{"compound": "Mo2Te3Se", "system": "sheet", "method": "sX-LDA", "calculated bandgap [eV]": 1.39}
{"compound": "orthorhombic Bi2SSe2", "space_group": "Pnma", "system": "(1 0 0) slab, film 11.5 angstroms in thickness", "method": "r2SCAN meta-GGA", "calculated direct band gap [eV]": 1.431}
{"compound": "hexagonal YScCTe", "space_group": "P63mc", "system": "(11-20) slab, film 5.5 angstroms in thickness", "method": "HSE06 hybrid DFT", "remark": "doubtful: this k-mesh is coarse for a metal", "ionisation energy [eV]": 4.45}
{"compound": "rhombohedral Sc2SbTe", "space_group": "R-3m", "system": "(11-20) slab, film 6.2 angstroms in thickness", "method": "TASK", "calculated bandgap [eV]": 0.00}
{"compound": "RuSeTe", "space_group": "P21/c", "system": "(010) surface, 12.3 Å film", "method": "HISS+SOC", "ionisation energy [eV]": 5.37}
{"compound": "SrMgAu2Zn2", "space_group": "P-3m1", "system": "(11-20) surface, 6.7 Å film", "method": "rMS-RPBEl", "remark": "doubtful: it includes the strain energy of another functional's geometry", "γ_surf [J m⁻²]": 0.89}
{"compound": "tetragonal TaPdZn2", "space_group": "P4/mmm", "system": "(1 1 0) slab, film 6.1 angstroms in thickness", "method": "DFT (PBEsol)", "γ_surf [J m⁻²]": 2.00}
{"compound": "hexagonal Ta4InC3", "space_group": "P63/mmc", "method": "AM05", "density of states N(E) averaged over approximately EF ± 0.4 eV [states/eV per atom]": 0.274}
{"compound": "L21 Co2FeAl", "system": "iron-site molybdenum, 1 out of 8", "method": "DFT (PBEsol)", "density of states N(E) averaged over approximately EF ± 0.4 eV [states/eV per atom]": 0.573, "spin polarization near the Fermi level [%]": -14.42, "net spin magnetisation per cell [Bohr magnetons]": 37.24, "maximum local spin moment [Bohr magnetons]": 2.770}
{"compound": "hexagonal Ba3Mg3In2Ge", "space_group": "P-62m", "method": "r2SCAN meta-GGA", "calculated bandgap [eV]": 0.00}
{"compound": "orthorhombic NaLiAg4Cl6", "space_group": "Cmmm", "method": "PET-OMat-S+D3(BJ) (machine-learned potential)", "volume per atom [Å^3/atom]": 20.4}
{"compound": "orthorhombic MgSc2In", "space_group": "Pmmm", "system": "neutral magnesium interstitial, 32 atoms/cell", "method": "r2SCAN+SOC", "density of states N(E) averaged over approximately EF ± 0.4 eV [states/eV per atom]": 0.789}
{"compound": "hexagonal La6In2Al", "space_group": "P-62m", "method": "DFT (PBEsol)", "remark": "without LO-TO splitting", "ω_max(Γ) [cm^-1]": 255}
{"compound": "HfTa6Mo2", "space_group": "C2/m", "system": "(100) surface, 9.8 Å film", "method": "HSE06 hybrid DFT", "workfunction [eV]": 3.92}
{"compound": "Cs2Cd2AsBi", "space_group": "P4mm", "system": "Ga substituting for Cd, 1 in 8", "method": "r2SCAN+rVV10+SOC", "density of states N(E) averaged over approximately EF ± 0.4 eV [states/eV per atom]": 0.102}
{"compound": "trigonal ZrNi6Ge6", "space_group": "P-31m", "system": "germanium-site aluminum (site 2 of 3), 1 out of 18", "method": "DFT-LDA", "remark": "doubtful: it includes the strain energy of another functional's geometry", "substitution energy [eV]": -0.83}
{"compound": "tetragonal SrIrNiSb2", "space_group": "P4/nmm", "system": "(1 0 0) slab, film 11.4 angstroms in thickness", "method": "r2SCAN meta-GGA", "avg. NN distance rNN [Å]": 2.675, "distance between the top and bottom atomic planes of the slab [Å]": 9.790, "minimum nearest-neighbour distance [Å]": 2.434}
{"compound": "rhombohedral ordered Hf0.5Zr0.5Cu3", "space_group": "R-3", "system": "(11-20) slab, film 11.1 angstroms in thickness", "method": "HSE06 hybrid DFT", "remark": "doubtful: it includes the strain energy of another functional's geometry", "γ_surf [J m⁻²]": 1.69}
{"compound": "BaPdO3", "space_group": "C2/m", "method": "MACE-MPA-0+D3(BJ) (machine-learned potential)", "volume per atom [Å^3/atom]": 15.1}
{"compound": "tetragonal MoFePtNi", "space_group": "I-4m2", "system": "(1 0 0) slab, film 5.4 angstroms in thickness", "method": "DFT (PBEsol)", "remark": "doubtful", "density of states N(E) averaged over approximately EF ± 0.2 eV [states/eV per atom]": 0.987, "spin polarization near the Fermi level [%]": -12.58, "maximum local spin moment [Bohr magnetons]": 2.950}
{"compound": "tetragonal Y2Ni3TiGe4", "space_group": "P-4m2", "method": "vdW-DF2", "density of states N(E) averaged over approximately EF ± 0.4 eV [states/eV per atom]": 0.533}
{"compound": "CuAl2-type AgIn2", "system": "(1 0 0) slab, film 10.2 angstroms in thickness", "method": "BEEF-vdW", "workfunction [eV]": 4.06}
{"compound": "orthorhombic zinc germanium dinitride", "method": "HSE06 hybrid DFT", "calculated bandgap [eV]": 3.17, "experimental value": "band gap 3.3 eV (orthorhombic, direct)"}
{"compound": "trigonal RaCa2Sb2", "space_group": "P-3m1", "system": "antimony-site sulfur, 1 out of 12", "method": "r2SCAN meta-GGA", "calculated largest gap near EF [eV]": 1.648, "calculated occupied-unoccupied gap [eV]": 0.000}
{"compound": "rhombohedral SrMg2Cu2Sn2", "space_group": "R-3m", "system": "(10-11) slab, film 11.5 angstroms in thickness", "method": "TM", "density of states N(E) averaged over approximately EF ± 0.2 eV [states/eV per atom]": 0.348}
{"compound": "LaZrNi2Ge2", "space_group": "P-3m1", "method": "DFT (PBEsol)", "E_form [eV atom⁻¹]": -0.81}
{"compound": "tetragonal Ba2RhPdGa", "space_group": "P4/nmm", "system": "neutral palladium antisite on the gallium site, 30 atoms/cell", "method": "OFR2", "density of states N(E) averaged over approximately EF ± 0.4 eV [states/eV per atom]": 0.506}
{"compound": "hexagonal WMo3S4Te4", "space_group": "P-6m2", "system": "neutral sulfur vacancy (next to 3 W), 48 atoms/cell", "method": "r2SCAN+rVV10", "mean outward relaxation of the nearest neighbours around the defect [Å]": -0.014, "maximum change in position of a host atom [Å]": 0.067}
{"compound": "SrCa2Cr3Ni3P6", "space_group": "F222", "method": "MACE-MPA-0 (machine-learned potential)", "volume per atom [Å^3/atom]": 16.6}
{"compound": "HfCo2B2", "space_group": "I4/mmm", "system": "C substituting for B, 1 in 10", "method": "DFT (PBEsol)", "density of states N(E) averaged over approximately EF ± 0.4 eV [states/eV per atom]": 0.464}
{"compound": "cubic Ti2Co6B", "space_group": "Fm-3m", "method": "r2SCAN meta-GGA", "remark": "doubtful", "net magnetic moment μ [μB/atom]": 0.32}
{"compound": "hexagonal Ca2NI", "space_group": "P63/mmc", "system": "neutral calcium vacancy, 32-atom cell, chemical potentials of the pure elements", "method": "PET-OMat-S+D3(BJ) (machine-learned potential)", "E_f [eV]": 5.00}